Relaxed structures from a DFT study of atomic Si adsorbed on Si-terminated TaSi2(10-12) precovered with 7.9 Si per nm²

They can include metastable forms and reference structures, such as a clean host or a free molecule. Learned potentials proposed many of the starting structures, and made any amorphous part.

A slab (Si73Ta27), relaxed in rev-vdW-DF2 with the first 45 atoms held:
100
Lattice="14.3049 0 0 -4.6427 10.6756 0 0 0 22.5" pbc="T T F"
Si 10.787 1.638 6
Si 6.519 2.264 6.038
Si -0.298 5.197 6
Si 9.74 5.822 6.038
Si 2.923 8.755 6
Si -1.344 9.381 6.038
Si 13.721 0.529 6.488
Si 2.636 4.087 6.488
Si 5.857 7.646 6.488
Ta 8.317 0.564 6.88
Si 4.068 1.101 6.86
Ta 11.538 4.123 6.88
Si 7.289 4.66 6.86
Ta 0.454 7.681 6.88
Si 10.509 8.218 6.86
Ta 0.257 3.004 7.31
Ta 3.478 6.563 7.31
Ta 6.698 10.121 7.31
Ta 1.67 0.107 7.74
Ta 4.891 3.665 7.74
Ta 8.112 7.224 7.74
Si 9.069 3.049 7.759
Si -2.015 6.607 7.759
Si 1.205 10.166 7.759
Si 12.182 1.921 8.132
Si 1.098 5.48 8.132
Si 4.319 9.038 8.132
Si 6.761 2.045 8.581
Si 2.493 2.671 8.62
Si 9.981 5.604 8.581
Si 5.714 6.229 8.62
Si -1.103 9.162 8.581
Si 8.935 9.788 8.62
Si 9.695 0.936 9.069
Si -1.389 4.494 9.069
Si 1.831 8.053 9.069
Si 0.042 1.508 9.442
Si 3.263 5.067 9.442
Si 6.483 8.625 9.442
Ta 4.291 0.971 9.461
Ta 7.512 4.53 9.461
Ta 10.733 8.088 9.461
Ta 10.536 3.411 9.891
Ta -0.548 6.97 9.891
Ta 2.672 10.528 9.891
Ta 11.943 0.504 10.326
Si 5.055 3.457 10.328
Ta 0.862 4.066 10.326
Si 8.273 7.005 10.303
Ta 4.08 7.624 10.342
Si -2.813 10.565 10.301
Si 8.149 2.302 10.718
Si 11.392 5.858 10.696
Si 0.305 9.422 10.705
Si 2.761 2.484 11.165
Si 12.769 3.044 11.184
Si 5.955 6.02 11.155
Si 1.669 6.63 11.201
Si 9.201 9.598 11.158
Si 4.9 10.158 11.22
Si 8.895 4.866 11.63
Si -2.196 8.43 11.644
Si 5.659 1.314 11.69
Ta 0.324 1.417 12.033
Ta 3.491 4.986 12.019
Si 10.328 1.952 12.128
Ta 6.787 8.524 12.056
Si -0.738 5.532 12.17
Si 2.476 9.079 12.192
Ta 3.262 0.258 12.41
Ta 9.732 7.38 12.431
Ta 6.502 3.823 12.478
Ta 11.105 4.494 12.846
Ta 7.877 0.932 12.9
Ta 0.008 8.056 12.87
Si 12.026 0.348 12.964
Si 0.916 3.889 12.955
Si 4.152 7.433 13.003
Si 7.472 6.26 13.156
Si 4.218 2.696 13.287
Si -3.638 9.816 13.26
Si 12.992 2.947 13.713
Si 8.932 3.281 13.68
Si 1.894 6.528 13.734
Si -2.259 6.829 13.688
Si 0.938 10.402 13.735
Si 5.163 10.134 13.798
Si 1.795 1.748 14.242
Si 4.902 5.15 14.181
Si 8.312 8.943 14.322
Si 13.728 0.787 14.714
Si 2.513 4.342 14.706
Si 9.745 5.721 14.737
Si 5.943 8.013 14.652
Si -1.333 9.405 14.717
Si 7.015 2.47 14.935
Si 3.904 1.042 15.178
Si 7.435 4.838 15.151
Si 10.405 8.016 15.18
Si 5.618 6.133 16.228

A slab (Si73Ta27), relaxed in rev-vdW-DF2 with the first 45 atoms held:
100
Lattice="14.3049 0 0 -4.6427 10.6756 0 0 0 22.5" pbc="T T F"
Si 10.787 1.638 6
Si 6.519 2.264 6.038
Si -0.298 5.197 6
Si 9.74 5.822 6.038
Si 2.923 8.755 6
Si -1.344 9.381 6.038
Si 13.721 0.529 6.488
Si 2.636 4.087 6.488
Si 5.857 7.646 6.488
Ta 8.317 0.564 6.88
Si 4.068 1.101 6.86
Ta 11.538 4.123 6.88
Si 7.289 4.66 6.86
Ta 0.454 7.681 6.88
Si 10.509 8.218 6.86
Ta 0.257 3.004 7.31
Ta 3.478 6.563 7.31
Ta 6.698 10.121 7.31
Ta 1.67 0.107 7.74
Ta 4.891 3.665 7.74
Ta 8.112 7.224 7.74
Si 9.069 3.049 7.759
Si -2.015 6.607 7.759
Si 1.205 10.166 7.759
Si 12.182 1.921 8.132
Si 1.098 5.48 8.132
Si 4.319 9.038 8.132
Si 6.761 2.045 8.581
Si 2.493 2.671 8.62
Si 9.981 5.604 8.581
Si 5.714 6.229 8.62
Si -1.103 9.162 8.581
Si 8.935 9.788 8.62
Si 9.695 0.936 9.069
Si -1.389 4.494 9.069
Si 1.831 8.053 9.069
Si 0.042 1.508 9.442
Si 3.263 5.067 9.442
Si 6.483 8.625 9.442
Ta 4.291 0.971 9.461
Ta 7.512 4.53 9.461
Ta 10.733 8.088 9.461
Ta 10.536 3.411 9.891
Ta -0.548 6.97 9.891
Ta 2.672 10.528 9.891
Ta 11.942 0.508 10.326
Si 5.057 3.449 10.311
Ta 0.86 4.064 10.316
Si 8.269 7.008 10.314
Ta 4.086 7.621 10.33
Si -2.804 10.574 10.308
Si 8.158 2.3 10.705
Si 11.37 5.861 10.704
Si 0.301 9.415 10.7
Si 2.762 2.487 11.157
Si 12.765 3.037 11.19
Si 5.986 6.044 11.178
Si 1.683 6.61 11.18
Si 9.188 9.606 11.158
Si 4.906 10.16 11.197
Si -2.2 8.444 11.636
Si 5.655 1.307 11.656
Si 8.89 4.885 11.668
Ta 0.357 1.435 12.041
Ta 3.532 4.978 12.016
Ta 6.775 8.54 12.043
Si 10.321 1.96 12.145
Si -0.75 5.506 12.134
Si 2.468 9.062 12.167
Ta 3.272 0.26 12.446
Ta 6.488 3.827 12.448
Ta 9.708 7.396 12.443
Ta 0.01 8.028 12.847
Ta 7.862 0.903 12.856
Si 0.947 3.927 12.945
Ta 11.111 4.464 12.889
Si 12.007 0.363 12.977
Si 4.158 7.449 12.981
Si -3.654 9.838 13.211
Si 4.224 2.713 13.268
Si 7.42 6.279 13.322
Si -2.207 6.841 13.646
Si 13.017 2.931 13.717
Si 8.787 3.201 13.694
Si 1.909 6.51 13.708
Si 5.125 10.043 13.733
Si 0.943 10.362 13.717
Si 1.892 1.827 14.314
Si 4.979 5.299 14.263
Si 8.248 8.972 14.338
Si 13.747 0.825 14.699
Si 6.488 2.267 14.702
Si 2.639 4.346 14.693
Si 10.012 6.087 14.734
Si 5.871 7.905 14.716
Si -1.376 9.31 14.716
Si 3.976 0.893 15.213
Si 7.133 4.578 15.211
Si 10.483 8.366 15.247
Si 10.137 3.893 15.515

A slab (Si73Ta27), relaxed in rev-vdW-DF2 with the first 45 atoms held:
100
Lattice="14.3049 0 0 -4.6427 10.6756 0 0 0 22.5" pbc="T T F"
Si 10.787 1.638 6
Si 6.519 2.264 6.038
Si -0.298 5.197 6
Si 9.74 5.822 6.038
Si 2.923 8.755 6
Si -1.344 9.381 6.038
Si 13.721 0.529 6.488
Si 2.636 4.087 6.488
Si 5.857 7.646 6.488
Ta 8.317 0.564 6.88
Si 4.068 1.101 6.86
Ta 11.538 4.123 6.88
Si 7.289 4.66 6.86
Ta 0.454 7.681 6.88
Si 10.509 8.218 6.86
Ta 0.257 3.004 7.31
Ta 3.478 6.563 7.31
Ta 6.698 10.121 7.31
Ta 1.67 0.107 7.74
Ta 4.891 3.665 7.74
Ta 8.112 7.224 7.74
Si 9.069 3.049 7.759
Si -2.015 6.607 7.759
Si 1.205 10.166 7.759
Si 12.182 1.921 8.132
Si 1.098 5.48 8.132
Si 4.319 9.038 8.132
Si 6.761 2.045 8.581
Si 2.493 2.671 8.62
Si 9.981 5.604 8.581
Si 5.714 6.229 8.62
Si -1.103 9.162 8.581
Si 8.935 9.788 8.62
Si 9.695 0.936 9.069
Si -1.389 4.494 9.069
Si 1.831 8.053 9.069
Si 0.042 1.508 9.442
Si 3.263 5.067 9.442
Si 6.483 8.625 9.442
Ta 4.291 0.971 9.461
Ta 7.512 4.53 9.461
Ta 10.733 8.088 9.461
Ta 10.536 3.411 9.891
Ta -0.548 6.97 9.891
Ta 2.672 10.528 9.891
Ta 11.944 0.506 10.32
Si 5.052 3.449 10.309
Ta 0.859 4.061 10.338
Si 8.272 7.004 10.303
Ta 4.079 7.625 10.324
Si -2.808 10.58 10.318
Si 8.161 2.296 10.702
Si 11.346 5.864 10.709
Si 0.293 9.408 10.725
Si 5.979 6.039 11.14
Si 2.765 2.481 11.17
Si 12.763 3.065 11.196
Si 1.688 6.6 11.204
Si 9.21 9.613 11.159
Si 4.908 10.152 11.181
Si 5.666 1.306 11.659
Si 8.891 4.864 11.659
Si -2.188 8.439 11.662
Ta 0.307 1.443 12.048
Ta 3.572 4.987 12.044
Si -0.804 5.434 11.964
Ta 6.789 8.547 12.038
Si 10.32 1.953 12.136
Si 2.465 9.075 12.147
Ta 6.508 3.822 12.438
Ta 9.693 7.389 12.434
Ta 3.27 0.27 12.454
Si 12.009 0.341 12.945
Ta 7.893 0.901 12.853
Ta 11.11 4.481 12.901
Ta 0.013 7.986 12.915
Si 1.025 3.902 12.96
Si 4.2 7.486 12.956
Si 4.233 2.724 13.243
Si 7.42 6.275 13.232
Si -3.656 9.85 13.274
Si 12.766 2.666 13.748
Si 8.814 3.244 13.691
Si -2.386 6.962 13.735
Si 5.137 10.032 13.717
Si 0.967 10.379 13.701
Si 2.044 6.592 13.761
Si 1.803 1.78 14.343
Si 5.091 5.375 14.293
Si 8.352 8.967 14.289
Si -0.594 5.413 14.396
Si 6.563 2.189 14.732
Si 2.73 4.403 14.73
Si 9.515 5.745 14.678
Si 5.915 7.888 14.7
Si 13.829 0.739 14.762
Si -1.108 9.456 14.802
Si 4.042 1.11 15.193
Si 7.186 4.478 15.201
Si 10.301 7.932 15.303

A slab (Si73Ta27), relaxed in rev-vdW-DF2 with the first 45 atoms held:
100
Lattice="14.3049 0 0 -4.6427 10.6756 0 0 0 22.5" pbc="T T F"
Si 10.787 1.638 6
Si 6.519 2.264 6.038
Si -0.298 5.197 6
Si 9.74 5.822 6.038
Si 2.923 8.755 6
Si -1.344 9.381 6.038
Si 13.721 0.529 6.488
Si 2.636 4.087 6.488
Si 5.857 7.646 6.488
Ta 8.317 0.564 6.88
Si 4.068 1.101 6.86
Ta 11.538 4.123 6.88
Si 7.289 4.66 6.86
Ta 0.454 7.681 6.88
Si 10.509 8.218 6.86
Ta 0.257 3.004 7.31
Ta 3.478 6.563 7.31
Ta 6.698 10.121 7.31
Ta 1.67 0.107 7.74
Ta 4.891 3.665 7.74
Ta 8.112 7.224 7.74
Si 9.069 3.049 7.759
Si -2.015 6.607 7.759
Si 1.205 10.166 7.759
Si 12.182 1.921 8.132
Si 1.098 5.48 8.132
Si 4.319 9.038 8.132
Si 6.761 2.045 8.581
Si 2.493 2.671 8.62
Si 9.981 5.604 8.581
Si 5.714 6.229 8.62
Si -1.103 9.162 8.581
Si 8.935 9.788 8.62
Si 9.695 0.936 9.069
Si -1.389 4.494 9.069
Si 1.831 8.053 9.069
Si 0.042 1.508 9.442
Si 3.263 5.067 9.442
Si 6.483 8.625 9.442
Ta 4.291 0.971 9.461
Ta 7.512 4.53 9.461
Ta 10.733 8.088 9.461
Ta 10.536 3.411 9.891
Ta -0.548 6.97 9.891
Ta 2.672 10.528 9.891
Ta 11.949 0.504 10.329
Si 5.06 3.457 10.308
Ta 0.858 4.066 10.326
Si 8.278 7.008 10.31
Ta 4.08 7.622 10.316
Si -2.815 10.567 10.315
Si 8.165 2.298 10.699
Si 11.379 5.859 10.706
Si 0.286 9.419 10.704
Si 2.747 2.489 11.158
Si 12.769 3.045 11.197
Si 5.983 6.046 11.157
Si 1.682 6.594 11.19
Si 9.207 9.603 11.177
Si 4.904 10.168 11.179
Si 5.662 1.327 11.638
Si 8.876 4.866 11.656
Si -2.194 8.443 11.668
Ta 0.33 1.423 12.04
Ta 3.578 4.994 12.042
Ta 6.755 8.537 12.016
Si -0.762 5.518 12.146
Si 2.471 9.065 12.136
Si 10.331 1.944 12.168
Ta 3.268 0.279 12.444
Ta 6.493 3.818 12.446
Ta 9.708 7.387 12.447
Ta 7.875 0.912 12.845
Ta 11.083 4.462 12.856
Si 4.169 7.487 12.946
Ta 0.027 8.021 12.89
Si 12.023 0.334 12.979
Si 0.922 3.918 12.979
Si 4.208 2.724 13.213
Si 7.444 6.272 13.269
Si -3.663 9.837 13.32
Si 1.016 10.399 13.648
Si 12.986 2.922 13.734
Si 8.806 3.247 13.719
Si 1.934 6.489 13.716
Si -2.299 6.757 13.695
Si 5.131 10.069 13.705
Si 1.804 1.849 14.333
Si 5.117 5.388 14.314
Si 8.201 8.861 14.264
Si 13.737 0.788 14.716
Si 6.483 2.188 14.713
Si 2.66 4.382 14.699
Si 9.7 5.824 14.699
Si 5.863 7.907 14.693
Si -1.065 9.644 14.739
Si 4.044 1.251 15.249
Si 7.195 4.443 15.217
Si 10.353 8.134 15.209
Si -0.948 7.449 15.515

A slab (Si73Ta27), relaxed in rev-vdW-DF2 with the first 45 atoms held:
100
Lattice="14.3049 0 0 -4.6427 10.6756 0 0 0 22.5" pbc="T T F"
Si 10.787 1.638 6
Si 6.519 2.264 6.038
Si -0.298 5.197 6
Si 9.74 5.822 6.038
Si 2.923 8.755 6
Si -1.344 9.381 6.038
Si 13.721 0.529 6.488
Si 2.636 4.087 6.488
Si 5.857 7.646 6.488
Ta 8.317 0.564 6.88
Si 4.068 1.101 6.86
Ta 11.538 4.123 6.88
Si 7.289 4.66 6.86
Ta 0.454 7.681 6.88
Si 10.509 8.218 6.86
Ta 0.257 3.004 7.31
Ta 3.478 6.563 7.31
Ta 6.698 10.121 7.31
Ta 1.67 0.107 7.74
Ta 4.891 3.665 7.74
Ta 8.112 7.224 7.74
Si 9.069 3.049 7.759
Si -2.015 6.607 7.759
Si 1.205 10.166 7.759
Si 12.182 1.921 8.132
Si 1.098 5.48 8.132
Si 4.319 9.038 8.132
Si 6.761 2.045 8.581
Si 2.493 2.671 8.62
Si 9.981 5.604 8.581
Si 5.714 6.229 8.62
Si -1.103 9.162 8.581
Si 8.935 9.788 8.62
Si 9.695 0.936 9.069
Si -1.389 4.494 9.069
Si 1.831 8.053 9.069
Si 0.042 1.508 9.442
Si 3.263 5.067 9.442
Si 6.483 8.625 9.442
Ta 4.291 0.971 9.461
Ta 7.512 4.53 9.461
Ta 10.733 8.088 9.461
Ta 10.536 3.411 9.891
Ta -0.548 6.97 9.891
Ta 2.672 10.528 9.891
Ta 11.947 0.509 10.326
Si 5.054 3.454 10.307
Ta 0.859 4.072 10.333
Si 8.272 7.005 10.303
Ta 4.076 7.624 10.309
Si -2.812 10.573 10.323
Si 8.172 2.302 10.691
Si 11.39 5.857 10.72
Si 0.296 9.415 10.707
Si 5.97 6.036 11.145
Si 2.735 2.48 11.174
Si 12.765 3.054 11.19
Si 1.678 6.597 11.197
Si 9.193 9.598 11.162
Si 4.903 10.165 11.173
Si 5.685 1.33 11.628
Si 8.888 4.864 11.651
Si -2.215 8.43 11.699
Ta 6.75 8.533 12.005
Ta 0.291 1.422 12.055
Ta 3.561 4.99 12.06
Si 10.339 1.967 12.156
Si -0.747 5.532 12.199
Si 2.477 9.076 12.151
Ta 3.32 0.272 12.417
Ta 6.504 3.819 12.437
Ta 9.696 7.378 12.428
Ta 7.903 0.914 12.829
Ta 11.09 4.489 12.892
Si 4.165 7.489 12.93
Ta 0.005 8.078 12.903
Si 11.989 0.335 12.971
Si 0.947 3.902 12.99
Si 4.218 2.719 13.222
Si 7.422 6.261 13.233
Si -3.647 9.87 13.317
Si 12.995 2.921 13.724
Si 8.817 3.23 13.684
Si 1.924 6.527 13.73
Si 5.124 10.047 13.705
Si 1.013 10.414 13.665
Si -2.288 6.835 13.772
Si 8.155 8.851 14.212
Si 1.872 1.618 14.349
Si 5.094 5.378 14.304
Si 13.689 0.712 14.707
Si 6.562 2.151 14.714
Si 2.625 4.375 14.713
Si 9.557 5.685 14.726
Si 5.855 7.894 14.704
Si -1.053 9.506 14.823
Si 4.202 1.191 15.147
Si 10.217 7.92 15.138
Si 7.167 4.434 15.185
Si -3.25 10.058 15.873

A slab (Si72Ta27), relaxed in rev-vdW-DF2 with the first 45 atoms held:
99
Lattice="14.3049 0 0 -4.6427 10.6756 0 0 0 22.5" pbc="T T F"
Si 10.787 1.638 6
Si 6.519 2.264 6.038
Si -0.298 5.197 6
Si 9.74 5.822 6.038
Si 2.923 8.755 6
Si -1.344 9.381 6.038
Si 13.721 0.529 6.488
Si 2.636 4.087 6.488
Si 5.857 7.646 6.488
Ta 8.317 0.564 6.88
Si 4.068 1.101 6.86
Ta 11.538 4.123 6.88
Si 7.289 4.66 6.86
Ta 0.454 7.681 6.88
Si 10.509 8.218 6.86
Ta 0.257 3.004 7.31
Ta 3.478 6.563 7.31
Ta 6.698 10.121 7.31
Ta 1.67 0.107 7.74
Ta 4.891 3.665 7.74
Ta 8.112 7.224 7.74
Si 9.069 3.049 7.759
Si -2.015 6.607 7.759
Si 1.205 10.166 7.759
Si 12.182 1.921 8.132
Si 1.098 5.48 8.132
Si 4.319 9.038 8.132
Si 6.761 2.045 8.581
Si 2.493 2.671 8.62
Si 9.981 5.604 8.581
Si 5.714 6.229 8.62
Si -1.103 9.162 8.581
Si 8.935 9.788 8.62
Si 9.695 0.936 9.069
Si -1.389 4.494 9.069
Si 1.831 8.053 9.069
Si 0.042 1.508 9.442
Si 3.263 5.067 9.442
Si 6.483 8.625 9.442
Ta 4.291 0.971 9.461
Ta 7.512 4.53 9.461
Ta 10.733 8.088 9.461
Ta 10.536 3.411 9.891
Ta -0.548 6.97 9.891
Ta 2.672 10.528 9.891
Ta 11.945 0.504 10.325
Si 5.056 3.451 10.306
Ta 0.862 4.063 10.325
Si 8.279 7.01 10.306
Ta 4.082 7.621 10.325
Si -2.806 10.568 10.305
Si 8.16 2.299 10.706
Si 11.381 5.857 10.705
Si 0.296 9.416 10.706
Si 2.764 2.492 11.164
Si 12.768 3.041 11.19
Si 5.986 6.051 11.164
Si 1.683 6.6 11.191
Si 9.204 9.608 11.163
Si 4.904 10.16 11.191
Si 5.661 1.315 11.659
Si 8.881 4.873 11.661
Si -2.202 8.432 11.657
Ta 0.343 1.431 12.042
Ta 3.563 4.99 12.041
Ta 6.782 8.549 12.039
Si 10.323 1.958 12.16
Si -0.76 5.513 12.157
Si 2.459 9.075 12.157
Ta 3.267 0.268 12.432
Ta 6.487 3.828 12.431
Ta 9.709 7.386 12.433
Ta 7.875 0.912 12.864
Ta 11.097 4.469 12.861
Ta 0.012 8.028 12.864
Si 12.015 0.361 12.969
Si 0.931 3.918 12.969
Si 4.151 7.481 12.966
Si 4.222 2.716 13.268
Si 7.443 6.274 13.268
Si -3.642 9.833 13.26
Si 12.998 2.941 13.722
Si 8.812 3.272 13.707
Si 1.913 6.497 13.722
Si -2.268 6.83 13.697
Si 5.133 10.058 13.722
Si 0.948 10.388 13.702
Si 1.845 1.801 14.279
Si 5.063 5.363 14.277
Si 8.278 8.911 14.281
Si 13.726 0.793 14.699
Si 6.646 2.284 14.747
Si 2.646 4.346 14.699
Si 5.865 7.91 14.699
Si -1.231 9.392 14.744
Si 9.907 5.845 14.762
Si 3.967 1.018 15.195
Si 7.185 4.587 15.195
Si 10.42 8.16 15.19
